DFT results

r²SCAN on r²SCAN+rVV10 geometries run on Ge(100)-p(2×2) (clean, buckled dimers), C atom (bonded to 2 H and 2 C) of intact adsorbed EtCOOH, θ = 0.78 nm⁻² (remark: less sure, as electrons probably drifted into a level that the hole pulls down) finished: atoms-in-molecules (AIM) charge on C with the core vacancy present and its charge counted = -1.08 e, Bader electrons gained by the adsorbate upon core-hole creation (overestimates the charge transfer) = 0.23
r²SCAN on r²SCAN+rVV10 geometries run on bare β-Ga2O3(010), C atom (in C6H16NSi; bonded to H, N and 2 C; C-N 1.51 Å, C-C 1.52 to 1.53 Å) of reacted SiH3(NiPr2) (split into C6H16NSi (on Ga and O) and H (on Ga)), coverage 0.73 per nm² (remark: the surface is metastable, as it has a lower form; other products may be lower) finished: ground-state q_Bader(C) = 0.30 e, atoms-in-molecules (AIM) charge on C with the core vacancy present and its charge counted = -0.77 e, Bader electrons gained by the adsorbate upon core-hole creation (overestimates the charge transfer) = 0.18
r²SCAN on r²SCAN+rVV10 geometries run on hydrogen-passivated Si(100)-2×1 surface with a single H on every dimer atom, C atom (in C4H10O2Sb; bonded to 2 H, O and C; one of 2 alike) of the adsorbed product of the step Si-H* + Sb(OEt)3 → Si-Sb(OEt)2* + EtOH, θ = 0.85 nm⁻² (remark: the product may have lower forms) finished: ground-state q_Bader(C) = 0.48 e, range of initial-state C 1s core-level shifts among like atoms (max − min) = 0.08 eV
r²SCAN on r²SCAN+rVV10 geometries run on hydroxylated (1̄11) face of monoclinic-phase ZrO₂ bearing 4.5 bridging OH groups per square nanometer, C atom (bonded to 3 H and O) of intact adsorbed SiMe3(OMe), θ = 0.75 nm⁻² (remark: a bond of the surface opens) finished: ground-state q_Bader(C) = 0.46 e, atoms-in-molecules (AIM) charge on C with the core vacancy present and its charge counted = -0.61 e, Bader electrons gained by the adsorbate upon core-hole creation (overestimates the charge transfer) = 0.11
r²SCAN on r²SCAN+rVV10 geometries run on bare In0.5Ga0.5As(110), C atom (bonded to H, O and 2 C) of intact adsorbed iPrOH, coverage 0.69 per nm² (remark: the alloy is an ordered stand-in) finished: ground-state q_Bader(C) = 0.46 e, atoms-in-molecules (AIM) charge on C with the core vacancy present and its charge counted = -0.59 e, Bader electrons gained by the adsorbate upon core-hole creation (overestimates the charge transfer) = 0.18
r²SCAN on r²SCAN+rVV10 geometries run on uncovered (111) face of palladium, C atom (bonded to 3 H and C) of intact adsorbed acetic acid, θ = 0.95 nm⁻² finished: ground-state q_Bader(C) = 0.01 e
r²SCAN on r²SCAN+rVV10 geometries run on hydroxylated α-cristobalite SiO₂(101) (single silanols, 4.9 OH/nm²), C atom (in C10H10O3Y; bonded to H, 2 C and Y; C-C 1.40 Å, C-Y 2.64 Å) of the adsorbed product of the step O-Y(C5H5)2* + O3 → O-Y(C5H5)(C5H5O3)* (earlier: YCp3 binds at O-H and loses Cp as CpH), θ = 0.61 nm⁻² (remark: the product may have lower forms) finished: ground-state q_Bader(C) = -0.20 e, atoms-in-molecules (AIM) charge on C with the core vacancy present and its charge counted = -1.24 e, Bader electrons gained by the adsorbate upon core-hole creation (overestimates the charge transfer) = 0.09
r²SCAN on r²SCAN+rVV10 geometries run on p(2×2)-O/Ir(111) (0.25 ML, fcc hollow), C atom (bonded to 3 H and O; one of 4 alike) of intact adsorbed Ti(OMe)4, θ = 0.98 nm⁻² (remark: a bond of the surface opens) finished: ground-state q_Bader(C) = 0.46 e, atoms-in-molecules (AIM) charge on C with the core vacancy present and its charge counted = -0.61 e, Bader electrons gained by the adsorbate upon core-hole creation (overestimates the charge transfer) = 0.47, range of initial-state C 1s core-level shifts among like atoms (max − min) = 0.47 eV